We ran RPBE+D3 on Mg2CdO3 in Immm (fixed Mg2ZnO3 cell) and found that its calculated electronic band gap is 2.20 eV.
We ran GGA-PBE on Nb5C2N3 in Immm and found that its longest N–neighbour distance in the first coordination sphere is 2.280 Å.
When SnCd2Se2Te in P3m1 (at 6 GPa) is calculated with GGA-PBEsol, the electronic DOS in a window of about ±0.2 eV centered on the Fermi energy is 0.155 states/eV per atom.
When TiHfCN in Cm (uniaxially strained by +1.5% along [010]) is calculated with GGA-PBEsol, the unit cell dimension a is 13.63 Å, the lattice parameter b is 3.163 Å, the unit-cell parameter c is 6.201 Å, the ρ_calc is 9.659 g/cm3, the nearest-neighbor distance averaged over all atoms is 2.170 Å and the shortest bond length from Ti to its first coordination sphere is 2.119 Å.